According to r2SCAN, Fe2Ge2Pr (I4/mmm) has a stiffness coefficient c11 of 166 GPa, a stiffness coefficient c12 of 78.8 GPa, a stiffness coefficient c13 of 69.0 GPa, a stiffness coefficient c33 of 171 GPa, a stiffness coefficient c44 of 46.3 GPa and a stiffness coefficient c66 of 79.1 GPa.

At the r²SCAN+rVV10 level, Hg2IO (C2/c) shows a stiffness coefficient c11 of 125 GPa, a stiffness coefficient c12 of 57.9 GPa, a stiffness coefficient c13 of 35.2 GPa, a stiffness coefficient c22 of 68.8 GPa, a stiffness coefficient c23 of 26.5 GPa and a stiffness coefficient c33 of 36.6 GPa.

At the r2SCAN level, BaLi4N2 (I41/amd) shows a Vzz(Ba) of -20.6 ×10²¹ V/m², a η of the EFG at Ba of 0.00, a Ba quadrupolar coupling constant CQ (absolute value) of 118 MHz, a highest ν_NQR(Ba) of 58.8 MHz, a Vzz(N) of -1.08 ×10²¹ V/m² and a η of the EFG at N of 0.98.

According to r2SCAN, Ag2AlGa3 (C2/m) has an atomic volume of 17.9 Å3/atom.